DFT results

Task: estimate the r²SCAN result for Cu1 Pt1 (Pm-3m).
Answer: energy of formation -0.13 eV/atom

Q: What does HSE give for MoZrSnSe6 (R3) (remark: doubtful: it includes the strain energy of another functional's geometry)?
A: The energy of formation is -0.66 eV/atom.